{"compound": "a-InGaZnO4:O_i", "system": "at a site where it rests at charge 0 as a peroxide ion, with O bonded to Ga at 1.88 Å, Zn at 1.98 Å, and O bonded to Zn at 2.02 Å, In at 2.45 Å, Fermi level at the conduction band minimum, against ½O2", "method": "DFT-r2SCAN", "remark": "a learned potential made the glass; not checked against measurements, and a related check on crystals missed; one site in one model", "E_f (q = 0) [eV]": 0.74}